Calculated properties

## Tl$_2$Sr$_3$O$_4$ (P$\bar{3}$m1)
derived from HSE06, and from the study of doping limits (r2SCAN+rVV10, against HSE06's band edges) results
energy difference between the n-type and p-type doping limits: 1.85 eV

## Nd2ThPt2 (R-3)
r²SCAN results
formation enthalpy: -1.02 eV atom⁻¹

## CaCu2SiSe4 (I-42m)
r2SCAN+rVV10 results
bulk modulus: 54 GPa

## Ti2Os4SnSi (P4/mmm), (201) surface
r²SCAN results
surface energy per unit area: 2.75 J/m^2

## CsCdGa$_3$Sn$_4$Te$_4$ (P$\bar{3}$m1)
HSE results
remark: without spin-orbit coupling
calculated energy band gap: 0.09 eV

## PbBe$_3$O$_4$ (Ama2)
r²SCAN results
volume per atom: 10.4 Å3/atom

## Hg$_3$GeP$_2$Se$_2$ (P$\bar{4}$m2)
HSE results
calculated energy band gap: 0.00 eV

## Ba$_2$InTaO$_6$ (Fm$\bar{3}$m), interstitial H
r²SCAN results
binding energy of an extra hydrogen atom to the host lattice: -3.01 eV
excess volume of the cell with one added H atom over the pristine cell: 6.5 Å³
net spin moment change of the simulation cell after inserting one hydrogen atom: 1 μB

## Ta$_3$Co$_3$Sb$_4$ (I$\bar{4}$3d)
HSE results
calculated energy band gap: 0.69 eV

## ScVGe (P$\bar{6}$2m), spin-paired calculation
r²SCAN results
calculated energy band gap: 0.00 eV

## U$_2$V$_2$O$_9$(SeO$_4$)$_2$ (P$\bar{1}$)
r2SCAN+rVV10 results
magnetic moment: 0.00 Bohr magnetons per atom

## ReB$_3$ (P$\bar{6}$m2)
GGA-PBEsol results
bulk modulus: 337 GPa

## Re$_9$Al$_8$Si$_{10}$ (I4mm)
GGA-PBEsol results
bulk modulus: 225 GPa

## CaIn$_2$S$_4$ (Pnma)
HSE results
calculated minimum direct band gap: 2.99 eV
measured: CaIn2S4 (Fd-3m): optical gap = 2.03 eV (powder, direct, hydrothermal microspheres, UV-Vis DRS Tauc plot)

## Zr$_{15}$MoO$_6$N$_{18}$ (R3), neutral N vacancy, N-rich chemical potentials
r²SCAN results
formation energy: 2.60 eV

## Ba$_2$Sc$_8$Ir$_5$Cu$_3$ (I4/mmm), (001) facet
r²SCAN results
surface energy per unit area: 0.21 J/m^2